Calculated properties

1. Mg-Ru-Al compound MgRuAl (Pmmm): PBEsol bulk modulus B 104 GPa
2. lutetium carbide Lu5C (R-3m): r²SCAN bulk modulus B 55 GPa
3. Cd4GeS5 (I4/mmm): PBEsol (remark: doubtful: differences from other cells or methods may come from unequal k-meshes, smearings or other settings) bulk modulus B 82 GPa
4. GaAl3N3P (Amm2): HISS bulk modulus B 169 GPa
5. KGaGeSe3S (P1): PET-OMAD-S+D3(BJ) (machine-learned potential) bulk modulus B 20 GPa
6. Al4P2AsSb (P3m1): PET-OMat-S (machine-learned potential) bulk modulus B 66 GPa
7. rubidium magnesium oxide Rb2MgO2 (Ibam): BEEF-vdW bulk modulus B 32 GPa
8. cadmium nitride Cd3N2 (R-3c): SevenNet-0 (machine-learned potential) bulk modulus B 104 GPa
9. Ba-Sr-Pb compound BaSrPb (F-43m): LDA bulk modulus B 25 GPa
10. copper aluminum tin oxide CuAlSn2O6 (R3): rigid-ion Morse (force field) bulk modulus B 164 GPa
11. Ti-Ga compound Ti3Ga5 (Pmmm): MACE-MPA-0 (machine-learned potential) bulk modulus B 115 GPa
12. lithium tantalum telluride LiTaTe2 (P63/mmc): PET-OMat-S (machine-learned potential) bulk modulus B 50 GPa
13. Mg2Ge2As3P (C2): PBEsol bulk modulus B 60 GPa
14. Ba-Ca-Ag-Zn compound BaCaAg2Zn2 (P-3m1): HSE06 bulk modulus B 34 GPa
15. sodium lithium magnesium iodide NaLiMg2I6 (Cm): PET-MAD-S 1.6 (machine-learned potential) bulk modulus B 13 GPa
16. Zr-Ag-Ga compound ZrAgGa (I4mm): MACE-MPA-0 (machine-learned potential) bulk modulus B 101 GPa